Computed values

Task: estimate the ωB97M-V//ωB97X-D3(BJ) result for the ligand-exchange pathway from TaF5 + Si2H6 to TaHF4 + SiH3SiH2F in the gas phase (remark: not checked against measurements).
Answer: Δ‡H at 298 K (singlet PES, referenced to separated reactants) 64.4 kJ mol⁻¹

Q: What does HSE06 hybrid DFT give for wurtzite-type AlN with magnesium substituted on 25% and molybdenum on 8.33% of the cation sites (stress-free, one quasi-random Al32Mg12Mo4N48 cell) (remark: not checked against measurements)?
A: The a lattice parameter is 3.206 Å and the cell length c is 5.040 Å.

Q: What does ωB97M-V//ωB97X-D3(BJ) give for the gas-phase dissociative electron attachment e⁻ + ZrCl3(NEt2) → ZrCl3⁻ + NEt2 (remark: not checked against measurements; a ground state's spin is unsure)?
A: The 0 K thermochemical threshold energy is 2.42 eV.

Task: estimate the r2SCAN meta-GGA result for wurtzite-structure AlN with 8.33% of its cation sites occupied by B ((0001) film at -1% biaxial strain, one quasi-random Al44B4N48 cell) (remark: the same calculation in r2SCAN+rVV10 missed its lab check).
Answer: electromechanical coupling coefficient k_t² 3.3 %

Task: estimate the rev-vdW-DF2 on r²SCAN+rVV10 geometries result for single Zn atom on S-deficient freestanding monolayer 1T-SnS2, one S atom removed from the top surface (remark: not checked against measurements; may not be converged; a trap on the path costs more to leave; from below, a trap on the path costs more to leave).
Answer: E_a for penetration of the sheet from above, from the landing site 0.55 eV and through-sheet diffusion barrier from below, starting at the landing site 0.95 eV

Q: What does DFT (PBEsol) give for migration of the helium interstitial in 4H-SiC (P63mc) (path: the lowest for long-range travel within one plane, charge 0) (remark: a rival form or path lies close; not checked against measurements)?
A: The volume of migration, defined as +∂E_m/∂p is 2.2 Å³, the ∂E_m/∂ε_biax in the (001) plane, tensile strain positive is -7 meV/%, the min. dE_m/dε over orientations (uniaxial stress ∥ [100], tensile ε > 0) is -55 meV/% and the largest (most positive) strain coefficient of the migration energy among orientations, under uniaxial tension along [100] is 24 meV/%.

Task: estimate the ωB97M-V/SMD//B3LYP-D4 with no outer waters result for [Cu(CH5N)(H2O)3]⁺(aq) (roughly seesaw, singlet, ligand bound by 1 amine N; ligand, in any protonation state: methylamine).
Answer: HOMO energy -8.311 eV, LUMO level (possibly a diffuse orbital) 0.553 eV, solvation energy ΔE_solv in implicit solvent -256.6 kJ mol⁻¹ and μ (center-of-mass origin) 2.18 D

Q: What does scalar-relativistic PBE0 give for an isolated pair of neutral Cr and Ge atoms (lowest electronic state found, head-on collision, by centre-of-mass energy) (remark: not checked against measurements)?
A: The r_min at 1 eV is 1.839 Å, the r_min at 3 eV is 1.707 Å, the r_min at 10 eV is 1.495 Å, the r_min at 30 eV is 1.264 Å, the r_min at 100 eV is 1.002 Å and the r_min at 300 eV is 0.763 Å.